DFT results

crystal & system & functional & remark & ¹⁷O Fermi contact term [MHz] & uniaxial hyperfine constant b of the oxygen-17 nucleus (A∥ = a + 2b) [MHz] & ¹⁷O NQCC [MHz] & spin density integrated over the atom's Voronoi cell [electrons] \\
\hline
monoclinic HfO$_2$ & Sr$_{Hf}$ defect, charge -1, spin 1/2, about C1 symmetry, nucleus: O with 2 Hf at 2.02 to 2.09 Å, 1 O at 2.09 Å and 1 Sr at 2.38 Å, with the most spin & PBEsol on HSE06 geometries & this charge is never the stable one & -35.1 & -76.1 & -7.23 & 0.481 \\